With PET-OMat-S (machine-learned potential), we obtain for rhombohedral TiW₂Mo₄Al (space group R3m) (R3m order with 50% unlike pairs) a relative energy vs. the R3̄m ordering with 100% heteroatomic pairs of 7.454 meV/atom. With MACE-MPA-0 (machine-learned potential), we obtain for rhombohedral MgScAu₄Zn₂ (space group R3m) (R3m order with 50% unlike pairs) a relative energy vs. the R3̄m ordering with 100% heteroatomic pairs of 31.65 meV/atom. With vdW-DF-cx, we obtain for rhombohedral FeCu₂Al₄ (space group R3̄m) (R-3m order with 50% unlike pairs) (remark: doubtful: it includes the strain energy of another functional's geometry) a relative energy vs. the R3̄m ordering with 100% heteroatomic pairs of 51.21 meV/atom. Calculations on rhombohedral MgZr₂Pt₄Zn (space group R3m) (R3m order with 50% unlike pairs) with r2SCAN+SOC (remark: doubtful: it includes the strain energy of another functional's geometry) yield a relative energy vs. the R3̄m ordering with 100% heteroatomic pairs of 65.34 meV/atom.